Calculated properties

With rev-vdW-DF2, we obtain for the splitting of adsorbed NiCl$_{2}$ into adsorbed NiCl and one chlorine adatom on Si-terminated NiSi$_{2}$(111) with silicon predeposited at an areal density of 15.6 atoms/nm² (cell cross-section 1.15 nm^2) (remark: this method missed its lab check on clean surfaces' barriers; an adsorbed state may be short-lived) a reverse activation barrier from the separately adsorbed products of 0.42 eV. Calculations on an In atom (bonded to 4 O and 1 H; to 5 O without the defect; 2.01 Å from the defect) at an O vacancy holding two H (charge +2; as one H on metal and a hydroxyl; the missing O was bonded to 3 In and 1 Ga; nearest metals In at 2.0 Å, In at 2.2 Å, Ga at 2.4 Å, In at 2.8 Å and In at 3.8 Å) in amorphous In-Ga oxide (In:Ga = 1:1) with r2SCAN (remark: such values missed their lab check, which had only other elements; a learned potential made the glass) yield a quadrupole coupling C_Q of ¹¹⁵In of 176 MHz and a field-gradient asymmetry η of 0.71. Calculations on a C atom (in C4H10Ga; bonded to 2 H, C and Ga; one of 2 alike) of the adsorbed product of the step O-H* + GaEt3 → O-GaEt2* + C2H6 on α-Al$_{2}$O$_{3}$ (0001) (hydroxylated, bridging OH: 15.3 nm⁻²) (coverage 0.73 × 10¹⁴ cm⁻²) with r2SCAN on r2SCAN+rVV10 geometries (remark: the product may have lower forms) yield a Bader charge of C (ground state) of -0.33 e. With harmonic transition-state theory on optB88-vdW//rev-vdW-DF2, we obtain for the reaction HI* → H* + I* on Ru(0001) precovered with 1.9 (MeCp) per nm² (cell cross-section 1.59 nm^2) (remark: the same calculation in rev-vdW-DF2 missed its lab check on clean surfaces' barriers; any barrier to entering the layer is left out) a log10 of the reaction probability per collision from the gas (300 °C, if the layer doesn't block it) of 0.0.